lanthanum zinc indium arsenide LaZn2InAs (space group P4/nmm) / DFT-PBE / density of states within about 0.2 eV of the Fermi level 0.383 states/eV per atom
Li-Pt-Cd compound Li2PtCd (space group F-43m) / PET-OMAD-S (machine-learned potential) / lowest optical phonon at the zone centre (negative if imaginary) 130.6 cm⁻¹